Computed values

## anti-ThCr2Si2-type BiLa$_2$O$_2$, +0.8% equibiaxial strain in (001)
SevenNet-l3i5 (machine-learned potential) results
V/N: 24 Å³ per atom

## NbZrMo4 (F-43m)
EV93 results
electronic density of states near the Fermi level (within about 0.2 eV): 0.689 states/eV per atom

## Mg$_2$YSbO$_6$ (R3), cell parameters taken from YCd$_2$SbO$_6$
HISS results
calculated VBM–CBM gap: 5.5 eV

## Mo$_2$NbCN$_2$ (Amm2)
DFT (PBEsol) results
electron-phonon resistivity at 300 K: 14 uOhm cm

## Zn$_2$SeS (P$\bar{4}$m2), (2,2) superlattice
PET-OMat-S (machine-learned potential) results
direction-averaged lattice contribution to the thermal conductivity at 300 K: 13.40 W/m·K
κ$_L$ (⊥ c, 300 K): 13.96 W/m·K
lattice thermal conductivity κ$_L$ along c at 300 K: 12.30 W/m·K
average κ$_L$ at 300 K (isotopically pure): 13.93 W/m·K

## ZnAl$_3$Sr$_2$ (R$\bar{3}$m)
HSE12s results
electronic density of states near the Fermi level (within about 0.2 eV): 0.490 states/eV per atom

## ScPt6Al (P4/mmm)
DFT (r2SCAN) results
V/N: 15 Å³ per atom

## CdK$_2$Br$_2$Cl$_2$ (C2/m), -2.25% equibiaxial strain in (001)
DFT (r2SCAN) results
lowest q = 0 optical phonon frequency ν$_{opt}$ (minus sign if imaginary): 55.90 cm^-1

## Li2CdSnBr6 (R3), -1.5% biaxial strain in the (10-10) plane
hybrid DFT (HSE06) results
remark: without LO-TO splitting
top zone-centre optical mode: 230 cm^-1

## HgMg$_3$Se$_4$ (Cmmm)
SevenNet-0 (machine-learned potential) results
V/N: 22 Å³ per atom

## ZnCuMgSr (R3m)
DFT (r2SCAN) results
V/N: 24 Å³ per atom

## Y3RhAl3Sn2 (P-62m)
DFT (r2SCAN) results
V/N: 22 Å³ per atom

## InGaBAlP$_4$ (Pm), uniaxial [001] strain of -1.2%
hybrid DFT (HSE06) results
remark: without LO-TO splitting
top zone-centre optical mode: 651 cm^-1

## Ga5B3N6As2 (P3m1)
MACE-MPA-0 (machine-learned potential) results
lowest q = 0 optical phonon frequency ν$_{opt}$ (minus sign if imaginary): 27.88 cm^-1

## SnPb$_2$Zn$_2$S$_5$ (R3m)
hybrid DFT (HSE06) results
calculated VBM–CBM gap: 0.3 eV

## NbPdGa (Fmm2)
DFT (r2SCAN) results
electronic density of states near the Fermi level (within about 0.4 eV): 0.390 states/eV per atom